electron-impact cracking of NbO2F gas to NbO2⁺ + F + 2e⁻
functional: CCSD(T)//ωB97X-D3(BJ)
remark: not checked against measurements; some of this molecule's thresholds have a large triples correction
0 K thermochemical threshold energy: 13.83 eV

the gas-phase dissociative electron attachment e⁻ + ZrF(NMe2)2 → ZrF(NMe2) + NMe2⁻
functional: B2GP-PLYP-D3(BJ)//ωB97X-D3(BJ)
remark: not checked against measurements; a ground state's spin is unsure
0 K thermochemical threshold energy: 3.71 eV